When LaZn2GaGe (Cmme) is calculated with PBEsol, the density of states within about 0.4 eV of the Fermi level is 0.247 states/eV per atom.
We ran AM05 on Co substituting for Nb in A15 Nb3Al (Pm-3n) (1 in 24) and found that its density of states within about 0.4 eV of the Fermi level is 1.160 states/eV per atom.
We ran HISS on the point defect Ga_C (next to 4 Sn) in SnSi₃C (Imm2) (1/10 substitution) and found that its density of states within about 0.4 eV of the Fermi level is 0.050 states/eV per atom.
We ran HSE06 on a neutral Ca-on-Mg antisite in CaMgIn (P31m) (27-atom cell) and found that its density of states within about 0.4 eV of the Fermi level is 0.482 states/eV per atom.
When a neutral Zn interstitial in Mg6ZnAl (C2/m) (32-atom cell) is calculated with HSE06, the density of states within about 0.4 eV of the Fermi level is 0.309 states/eV per atom.
We ran HSE06 on the point defect O_N (site 3 of 4) in Hf₃Ti₅N₈ (R3̄m) (12.5% O doping) and found that its density of states within about 0.4 eV of the Fermi level is 0.314 states/eV per atom.
We ran LDA on Hf₃RhCu₂Al₃ (P31m) and found that its density of states within about 0.4 eV of the Fermi level is 0.669 states/eV per atom.
When SnGe₃Pb₅C (R3m) is calculated with LDA, the density of states within about 0.4 eV of the Fermi level is 0.425 states/eV per atom.
When the point defect I_Te (site 2 of 2) in La₆GeTe₃S₂ (C2/m) (1/9 substitution) is calculated with SCAN+rVV10, the density of states within about 0.4 eV of the Fermi level is 0.441 states/eV per atom.
When Hf₄Ni₃Cu (Pm) is calculated with OFR2, the density of states within about 0.4 eV of the Fermi level is 0.698 states/eV per atom.
We ran r2SCAN+SOC on the point defect V_Sc⁰ (site 5 of 5) in MgSc₁₄Hf (P4/mmm) (supercell of 32 atoms) and found that its density of states within about 0.4 eV of the Fermi level is 1.620 states/eV per atom.
We ran PBEsol on the point defect Auᵢ⁰ in MnAu₁₄Ge (Amm2) (supercell of 32 atoms) and found that its density of states within about 0.4 eV of the Fermi level is 0.355 states/eV per atom, its spin polarisation near the Fermi level is -9.07 %, its net spin moment of the cell is 7.726 μB and its largest spin moment on one atom is 3.702 μB.
We ran TM on CdI2-type hafnium ditelluride and found that its density of states within about 0.4 eV of the Fermi level is 0.238 states/eV per atom.
We ran r2SCAN on NaPd₃Si₂ (Imm2) and found that its density of states within about 0.4 eV of the Fermi level is 0.225 states/eV per atom.
We ran HSE06 on TiTa₃Nb₂Ge₃ (R3) and found that its density of states within about 0.4 eV of the Fermi level is 0.386 states/eV per atom.
When RuPtAl4 (R-3m) is calculated with r2SCAN, the density of states within about 0.4 eV of the Fermi level is 0.434 states/eV per atom.
When the point defect W_Cu in infinite-layer CaCuO₂ (1/8 substitution) is calculated with r2SCAN, the density of states within about 0.4 eV of the Fermi level is 0.173 states/eV per atom.
We ran HSE06 on the point defect V_Ta⁰ in Cs₂TaBr₆ (Fm3̄m) (supercell of 36 atoms) and found that its density of states within about 0.4 eV of the Fermi level is 0.424 states/eV per atom.
We ran r2SCAN+rVV10 on Nb7Mn6 (R-3m) and found that its density of states within about 0.4 eV of the Fermi level is 0.820 states/eV per atom, its spin polarisation near the Fermi level is 4.03 % and its largest spin moment on one atom is 2.507 μB.
When a neutral N vacancy (site 3 of 4) in Zr8CN7 (P4/mmm) (32-atom cell) is calculated with PBEsol, the density of states within about 0.4 eV of the Fermi level is 0.326 states/eV per atom.
When the point defect Nᵢ⁰ in CaPdIn₅ (P4/mmm) (supercell of 28 atoms) is calculated with r2SCAN, the density of states within about 0.4 eV of the Fermi level is 0.350 states/eV per atom.
When the point defect Ca_Pd⁰ (site 2 of 3) in Ca₂Pd₄CuAs₃ (P4̄m2) (supercell of 30 atoms) is calculated with HISS, the density of states within about 0.4 eV of the Fermi level is 0.273 states/eV per atom.
When the point defect Co_Ni in MoPtNi₄ (F4̄3m) (1/16 substitution) is calculated with HSE06, the density of states within about 0.4 eV of the Fermi level is 0.550 states/eV per atom.
When the point defect Ag_Sn⁰ in Ag₇Sn (Fm3̄m) (supercell of 32 atoms) is calculated with HSE06 (remark: doubtful), the density of states within about 0.4 eV of the Fermi level is 0.221 states/eV per atom.